r²SCAN predicts that C on O's site next to Si on Hf's site in HfO2 (space group Pca21) (charge +2, at a 4-fold site of O, C1 symmetry, local vibrational mode: the 2nd highest of 3) (remark: its lab check passed, but had no case like this; the structure may be metastable in r2SCAN) has a wave number within the harmonic approximation of 904 1/cm, a harmonic frequency calculated in the 96-atom host supercell with one k-point of 906 1/cm, an ω$_{harm}$ (¹²C → ¹³C at the defect's C) of 900 1/cm, a wavenumber ν̃ in the harmonic approximation (Si-30 replacing Si-28 on the defect's Si site) of 894 1/cm and a harmonic LVM frequency with one ¹⁶O located 1.64 Å from the defect Si replaced by ¹⁸O of 886 1/cm. r2SCAN ΔSCF on r2SCAN+rVV10 geometries predicts that a surface O atom (bonded to Si, and to V of the adsorbate; accepting an H bond from O; 0.6 Å below the adsorbate-free surface's top heavy atom; one of 2 alike) beside the adsorbed product of the step O-H* + O-VO(OiPr)2* → (O)2VO(OiPr)* + iPrOH (earlier: VO(OiPr)3 binds at O-H and loses OiPr as iPrOH) on amorphous SiO$_2$ with a surface OH density of 4.1 nm⁻² (adsorbed at a surface density of 0.69 × 10¹⁴ per cm²) (remark: its lab check passed, but had no case like this; one small patch, and a learned potential made the glass; the surface is metastable, as it has a lower form; the product may have lower forms) has an O 1s BE (vs. E$_{vac}$ of the adsorbate-free surface, one-point calibration to experiment) of 537.65 eV, an O 1s core-level shift with respect to the substrate line of -0.56 eV, an initial-state term of ΔE$_B$(O 1s) relative to the substrate line of 0.18 eV and a core-hole screening contribution to the O 1s BE shift relative to the substrate signal of -0.74 eV.